First-principles data

- CuSbS (Pmn2₁): PBEsol cell volume per atom 19.0 Å3/atom
- ZrWCoSi₂ (I4̄m2): PBEsol cell volume per atom 14.9 Å3/atom
- Hg2Cd2Se3Te (Pm), +0.75% biaxial strain in the (100) plane: Stillinger-Weber (force field) cell volume per atom 29.6 Å3/atom
- ZnRhF6 (R-3), +2.4% biaxial strain in the (0001) plane: r2SCAN cell volume per atom 12.6 Å3/atom